Cd2Hg3SeTe4 (space group C2, no. 5)
functional: HSE06
remark: doubtful: it includes the strain energy of another functional's geometry
energy of mixing from Cd5SeTe4 and Hg5SeTe4 in the I-4 structure: 0.823 meV/atom

ordered Hf0.5Zr0.5Ge (space group R-3m, no. 166), V_Ge^×, 52-atom cell, chemical potentials of the pure elements
functional: HSE06
remark: doubtful: it includes the strain energy of another functional's geometry
formation energy: 2.6 eV

YAgW2O8 (space group C2/m, no. 12), V_O^× (site 4 of 5), 24-atom cell, chemical potentials of the pure elements
functional: r2SCAN
formation energy: 5.6 eV

PVS4 (space group C2/m, no. 12)
functional: r²SCAN+D3(BJ)
density of states within about 0.4 eV of the Fermi level: 0.330 states/eV per atom
spin polarisation near the Fermi level: 85.95 %
largest spin moment on one atom: 1.798 μB